{"compound": "Si(100)-(2×1), with one H on each dimer atom", "system": "reaction Si-H* + MoCl5 → Si-MoCl4* + HCl, 1.18 nm² cell, gas at 10 Pa", "method": "transition-state theory on r2SCAN+rVV10", "remark": "this method missed its lab check on sticking probabilities; with estimated vibrations", "log10 of the site-normalised net rate (s⁻¹) at 150 °C, parallel reactions not considered": -0.8, "log10 of the site-normalised net rate (s⁻¹) at 250 °C, parallel reactions not considered": -0.7, "log10 of the site-normalised net rate (s⁻¹) at 350 °C, parallel reactions not considered": -0.6, "log10 of the site-normalised net rate (s⁻¹) at 450 °C, parallel reactions not considered": -0.5}
{"compound": "gaseous Sb2", "system": "name: diantimony", "method": "r2SCAN-D4//ωB97X-D3(BJ)", "remark": "not checked against measurements", "ionisation energy (vertical) [eV]": 8.57, "adiabatic IE [eV]": 8.34, "E(neutral) − E(anion) with both at the neutral equilibrium geometry [eV]": 1.24, "EA_adiab [eV]": 1.43, "anion vertical electron detachment energy (VEDE) [eV]": 1.38}
{"compound": "free-standing 1T-PtS₂ monolayer with Rh at the Pt site", "method": "HSE06", "remark": "such values missed their lab check", "(0/+) charge transition level above the VBM [eV]": -0.13, "(0/+) charge transition level below the CBM [eV]": 2.82, "absolute (+1/0) transition level (vacuum level = 0) [eV]": -7.15, "(−/0) charge transition level above the VBM [eV]": 0.86, "(−/0) charge transition level below the CBM [eV]": 1.83, "absolute (0/-1) transition level (vacuum level = 0) [eV]": -6.16}
{"compound": "thin-film AlN(0001) capacitor (wurtzite phase, SrO-terminated SrMoO₃(001) electrodes, short-circuited)", "system": "8 cation planes thick, cubic perovskite SrMoO3 strained to fit the film, single domain", "method": "HSE06 band edges on the r2SCAN+rVV10 line-up", "remark": "this method missed its lab check; an electrode reconstructed; an interface reacted; sensitive to spin", "n-type Schottky barrier with polarisation pointing away from the interface [eV]": 4.20, "electron Schottky barrier height with polarization pointing toward the interface [eV]": 0.66, "depth of the valence-band maximum below the electrode Fermi level (P away from the interface) [eV]": 1.34, "Φ_p (P pointing toward the interface) [eV]": 4.89}
{"compound": "gas-phase reaction Pb(NEt2)4 → Pb(NHEt)(NEt2)3 + C2H4", "method": "r2SCAN-D4//PBE0-D3(BJ)", "remark": "not checked against measurements", "enthalpy of activation at 298 K (one step) [kJ/mol]": 201.0}
{"compound": "gas-phase dissociative electron attachment e⁻ + SnCl2(NCMe) → SnCl(NCMe) + Cl⁻", "system": "NCMe: acetonitrile", "method": "B2GP-PLYP-D3(BJ)//ωB97X-D3(BJ)", "remark": "not checked against measurements", "thermodynamic threshold (T = 0 K) [eV]": 0.54}
{"compound": "rearranged, initially bare monoclinic HfO₂(001) surface at an adsorbed HF coverage of 11.4 nm⁻²", "system": "removal of one surface atom as HfF4(g), 1.05 nm² cell", "method": "r2SCAN+rVV10", "remark": "not checked against measurements; a rebuilt layer, which a real surface needn't reach; an upper bound", "minimum removal energy over the sites sampled, any ligands coming from the surface [eV]": 4.86}
{"compound": "amorphous indium gallium zinc oxide with an atomic ratio of In:Ga:Zn = 1:3:2", "system": "O atom (bonded to 1 In, 2 Ga and 1 Zn; to 1 In, 1 Ga and 1 Zn without the defect; 3.85 Å from the defect) at an O vacancy (charge +2; the missing O was bonded to 1 In and 2 Ga; nearest metals Ga at 2.2 Å, In at 2.6 Å, Ga at 3.0 Å, Zn at 3.4 Å and In at 3.5 Å)", "method": "r2SCAN", "remark": "such values missed their lab check; a learned potential made the glass; includes a lasting rearrangement of the glass; the sign means little, as η is near 1", "¹⁷O quadrupole coupling C_Q (eQV_zz/h) [MHz]": 2.21, "η_Q": 0.99}
{"compound": "BF adsorbed on Mo(110) with an B precoverage of 23.2 nm⁻²", "system": "1.12 nm² cell", "method": "optB88-vdW//rev-vdW-DF2", "remark": "the same calculation in rev-vdW-DF2 missed its lab check on clean surfaces", "E_f [BH₃(g)/HF(g)/H₂(g) reference] [eV]": -2.81, "weakening of adsorption relative to the clean surface (positive if weaker) [eV]": -0.24}
{"compound": "a-TiO₂ with a surface OH coverage of 4.1 per nm²", "system": "tetraisopropoxohafnium adsorbed, 1.46 nm² cell", "method": "transition-state theory on rev-vdW-DF2//r2SCAN+rVV10", "remark": "not checked against measurements; one patch of a glass that a learned potential made", "Arrhenius E_a for molecular desorption at 250 °C [eV]": 2.33, "decadic logarithm of the molecular desorption rate constant in s⁻¹ at 150 °C": -4.3, "decadic logarithm of the molecular desorption rate constant in s⁻¹ at 250 °C": 1.0, "decadic logarithm of the molecular desorption rate constant in s⁻¹ at 350 °C": 4.6, "decadic logarithm of the molecular desorption rate constant in s⁻¹ at 450 °C": 7.2}
{"compound": "the gas-phase dissociative electron attachment e⁻ + AlH(OSiMe3) → AlH + OSiMe3⁻", "method": "CCSD(T)//ωB97X-D3(BJ)", "remark": "not checked against measurements", "thermodynamic threshold (T = 0 K) [eV]": 1.28}
{"compound": "reaction Al(CH3CH(CH2)CH3)(Cp)* → Al(Cp)* + CH3CH(CH2)CH3* on Al-terminated Al3Ti(110)", "method": "optB88-vdW//rev-vdW-DF2", "remark": "the same calculation in rev-vdW-DF2 missed its lab check; no saddle, as the path falls straight to the products", "barrier along the proposed path, relative to the adsorbed reactant [eV]": 0.07}